{"compound": "amorphous In-Ga-Zn-O (In:Ga:Zn = 10:1:1)", "system": "In atom (bonded to 5 O at 2.06 to 2.19 Å), defect-free, quenched sample 6", "method": "LAK on r²SCAN geometries", "remark": "such values missed their lab check, which had only other elements; a learned potential made the glass; the sign means little, as η is near 1", "quadrupole coupling C_Q of ¹¹⁵In [MHz]": 128}